DFT results

Q: What does optB86b-vdW give for a neutral Ge-on-Ir antisite in TiMnIrGe in F-43m (32-atom cell)?
A: The total spin moment per cell is 0.932 μB and the maximum local spin moment is 0.161 μB.